Calculations on Ba2In3Ir2 in C2/m with DFT-r2SCAN yield an electrons per atom (filled shells, Ba 5p) of 5.9, a band centre from the Fermi level (filled shells, Ba 5p) of -13.76 eV, an electrons per atom (filled shells, Ir 5d) of 8.4, a band centre from the Fermi level (filled shells, Ir 5d) of -2.03 eV, an electrons per atom (filled shells, In 5s) of 1.3 and a band centre from the Fermi level (filled shells, In 5s) of -5.75 eV.
Calculations on Zr4AsN2S in P-6m2 with DFT-r2SCAN yield an electrons per atom (filled shells, N 2p) of 4.1, a band centre from the Fermi level (filled shells, N 2p) of -5.44 eV, an electrons per atom (filled shells, S 3p) of 4.6 and a band centre from the Fermi level (filled shells, S 3p) of -5.62 eV.
Calculations on MgO6TeTi in P-31c with DFT-r2SCAN yield an electrons per atom (filled shells, O 2p) of 5.0 and a band centre from the valence band top (filled shells, O 2p) of -2.24 eV.
Calculations on CaLaMg2 in P4/mmm with DFT-r2SCAN yield an electrons per atom (filled shells, La 5d) of 2.9, a band centre from the Fermi level (filled shells, La 5d) of -1.13 eV, an electrons per atom (filled shells, La 4f) of 0.1 and a band centre from the Fermi level (filled shells, La 4f) of -0.56 eV.
Calculations on Al4Ga4La3 in Immm with DFT-r2SCAN yield an electrons per atom (filled shells, Ga 4p) of 2.3, a band centre from the Fermi level (filled shells, Ga 4p) of -2.70 eV, an electrons per atom (filled shells, Al 3p) of 2.0 and a band centre from the Fermi level (filled shells, Al 3p) of -3.07 eV.
Calculations on Cl6HgInK in P-31c with r²SCAN+rVV10 yield an electrons per atom (filled shells, K 3p) of 6.0, a band centre from the valence band top (filled shells, K 3p) of -11.23 eV, an electrons per atom (filled shells, Hg 5d) of 10, a band centre from the valence band top (filled shells, Hg 5d) of -4.90 eV, an electrons per atom (filled shells, In 5s) of 0.8 and a band centre from the valence band top (filled shells, In 5s) of -6.20 eV.
With DFT-r2SCAN, we obtain for C3Mo4Ni3Sc2 in C2/c an electrons per atom (filled shells, C 2p) of 3.2 and a band centre from the Fermi level (filled shells, C 2p) of -4.84 eV.
With DFT-r2SCAN, we obtain for Au4BiY in F-43m an electrons per atom (filled shells, Bi 6p) of 3.6 and a band centre from the Fermi level (filled shells, Bi 6p) of -3.09 eV.